SnGe3C4 (P3m1) by PBE (remark: doubtful: it includes the strain energy of another functional's geometry) -> E_form 0.6 eV/atom
RbNaGeAs2 (Ima2) by PET-OMat-S (machine-learned potential) -> E_form -0.3 eV/atom
Ba3HfTi2O9 (P4mm) by r2SCAN -> E_form -3.5 eV/atom
FeCo6Pt7 (P4/mmm) by MACE-MPA-0 (machine-learned potential) -> E_form -0.1 eV/atom
SnCd3O4 (P3m1) by PBE (remark: doubtful: it includes the strain energy of another functional's geometry) -> E_form -1.0 eV/atom
NaHgB2C2 (P-3m1) by rVV10 -> E_form 0.1 eV/atom
CdAlS2Cl (P2/m) by PET-MAD-S 1.6 (machine-learned potential) -> E_form -1.0 eV/atom
Fe2Ta (P63/mmc) by SevenNet-l3i5 (machine-learned potential) -> E_form -0.3 eV/atom; vs lab value: formation enthalpy = -13.8 kcal/mol (298 K)